At the LDA level, HgTe in P42/mnm (+1.5% biaxial strain in the (001) plane) shows an energy relative to the unstrained structure of 2.262 meV/atom and a half-trace of the in-plane stress tensor (compression negative) of 0.739 GPa. At the r2SCAN level, InGaAsP in P4̄m2 (ε_[001] = +1.5%, uniaxial) (remark: without LO-TO splitting) shows an ω_max(Γ) of 347 1/cm. According to r2SCAN+D3(BJ), SnPtS₂Se₂ in P3̄m1 (+1% (0001) biaxial strain) has a cell length a of 3.723 angstrom, a lattice parameter c of 11.29 angstrom, a theoretical density of 6.566 g cm⁻³, a mean nearest-neighbor separation of 2.550 angstrom, a shortest Pt nearest-neighbour distance of 2.512 angstrom and a maximum first-shell Pt–neighbour separation r_max of 2.512 angstrom. At the LDA level, Ti₂Ir in I4/mcm (at the lattice parameters of Zr₂Ir) shows a computed bandgap of 0.00 eV. According to AM05, Be₄SO₃ in P4̄3m has an incompressibility of 164 GPa. At the PET-OMat-S (machine-learned potential) level, LaCo₂PbSi in I4mm shows a lowest optical phonon frequency at Γ (imaginary shown as negative) of 100.5 1/cm. At the MACE-MPA-0 (machine-learned potential) level, Zr₄AlC₂Sb in P6̄m2 shows a volume of 17.5 Å³ per atom. According to GLLB-SC, BaCaMgTe₃ in Cmcm has a computed minimum direct energy gap of 3.200 eV.